r2SCAN meta-GGA run on Zr₄C₃N (011̄8) [R3̄m] finished: workfunction = 3.27 eV
r2SCAN meta-GGA run on CaCo₅P₃ [Cmcm] finished: V/N = 12.7 A^3/atom
isotropic Eliashberg theory in r2SCAN run on ZrMoN [P4/nmm] finished: superconducting critical temperature Tc (isotropic Migdal–Eliashberg, r2SCAN) = 1.6 K
r2SCAN meta-GGA run on CeRu₄Sb₁₂ [Im3̄] finished: V/N = 23.9 A^3/atom
r2SCAN+rVV10 run on YAs₃Te₆ [P2₁/m] finished: magnetic moment per atom = 0.00 μB per atom
r2SCAN meta-GGA run on MgFe(CO₃)₂ [R3̄] (remark: the magnetic order is undecided) finished: maximum local magnetic moment = 3.46 μ_B, volume magnetization μ0M = 0.49 T, energy of the lowest non-ferromagnetic order relative to the ferromagnetic state = 0.0 meV per magnetic atom
HSE06 hybrid DFT run on Sm2Zr2O7 [Fd-3m] (remark: 4f levels left out) finished: theoretical direct band gap = 4.95 eV
a calculation of effective masses (r2SCAN on HSE06+D3's structure, without spin-orbit coupling) run on ScGeSe₃ [R3̄] (remark: or more) finished: electron effective mass in the heaviest direction = 50 m₀
r2SCAN meta-GGA run on tetragonal Fe3B [I-4], (110) surface finished: workfunction = 4.23 eV
r2SCAN meta-GGA run on Ta₄Mn₃Os (112) [Pmmm], non-spin-polarized finished: workfunction = 4.75 eV
r2SCAN meta-GGA run on NdFeRu [Imma] (remark: 4f moments left out; the magnetic order is undecided) finished: maximum local magnetic moment = 2.90 μ_B, volume magnetization μ0M = 0.61 T, magnitude of the spin polarisation P at the Fermi energy = 29 %, energy of the lowest non-ferromagnetic order relative to the ferromagnetic state = 3 meV per magnetic atom
r2SCAN meta-GGA run on Bi2O2S [Pnnm] finished: rigidity modulus = 30 GPa, Young modulus = 77 GPa